Simulation summary

zinc orthostannate (010) (Imma) [spinel (110)] on a tellurium (10-10) (P3_121) substrate was studied in r²SCAN+rVV10 with HSE06 band edges, where its valence band lineup (film measured from the substrate) equals -2.37 eV and its conduction band lineup (film measured from the substrate) equals 0.0339 eV.

rubidium bromide (100) (Fm-3m) on a cesium oxide (0001) (R-3m) substrate was studied in r²SCAN+rVV10 with HSE06 band edges, where its valence band lineup (film measured from the substrate) equals -4.20 eV and its conduction band lineup (film measured from the substrate) equals -1.11 eV.

Within r²SCAN+rVV10 with HSE06 band edges, zinc selenide (110) (F-43m) on a Ga2AsP (100) (P-4m2) [zincblende (110)] substrate is found to have a valence band lineup (film measured from the substrate) of -0.820 eV and a conduction band lineup (film measured from the substrate) of -0.238 eV.

Within r²SCAN+rVV10 with HSE06 band edges, lead fluoride (110) (Fm-3m) on a barium titanate (010) (Amm2) substrate is found to have a valence band lineup (film measured from the substrate) of -0.391 eV and a conduction band lineup (film measured from the substrate) of 1.52 eV.

F-43m ZnS(100) on I-42m Ag2ZnSnS4(001) was studied in r²SCAN+rVV10 with HSE06 band edges, where its valence band lineup (film measured from the substrate) equals 0.382 eV and its conduction band lineup (film measured from the substrate) equals 2.46 eV.

hafnium oxide (101) (P4_2/nmc) on a molybdenum ditelluride (0001) (P6_3/mmc) substrate was studied in r²SCAN+rVV10 with HSE06 band edges, where its valence band lineup (film measured from the substrate) equals -2.74 eV and its conduction band lineup (film measured from the substrate) equals 2.36 eV.

Within r²SCAN+rVV10 with HSE06 band edges, gallium nitride (11-20) (P6_3mc) on a cadmium cyanamide (01-12) (R-3m) substrate is found to have a valence band lineup (film measured from the substrate) of -0.248 eV and a conduction band lineup (film measured from the substrate) of -0.646 eV.

Within r²SCAN+rVV10 with HSE06 band edges, calcium telluride (100) (Fm-3m) on a SrCaSn (100) (Pnma) substrate is found to have a valence band lineup (film measured from the substrate) of -1.87 eV and a conduction band lineup (film measured from the substrate) of -0.469 eV.

mercuric fluoride (110) (Fm-3m) on a tin(IV) fluoride (001) (I4/mmm) substrate, fit 2 was studied in r²SCAN+rVV10 with HSE06 band edges, where its valence band lineup (film measured from the substrate) equals 4.13 eV and its conduction band lineup (film measured from the substrate) equals 1.08 eV.

sodium chloride (100) (Fm-3m) on a gallium antimonide (100) (F-43m) substrate was studied in r²SCAN+rVV10 with HSE06 band edges, where its valence band lineup (film measured from the substrate) equals -3.81 eV and its conduction band lineup (film measured from the substrate) equals 2.26 eV.

AlGaN2 (110) (Pmc2_1) [wurtzite (10-10)] on a tin selenide (100) (Pnma) substrate was studied in r²SCAN+rVV10 with HSE06 band edges, where its valence band lineup (film measured from the substrate) equals -2.01 eV and its conduction band lineup (film measured from the substrate) equals 1.39 eV.

tungsten disulfide (0001) (P6_3/mmc) on a Bi2Te2S (0001) (R-3m) substrate was studied in r²SCAN+rVV10 with HSE06 band edges, where its valence band lineup (film measured from the substrate) equals -0.151 eV and its conduction band lineup (film measured from the substrate) equals 1.12 eV.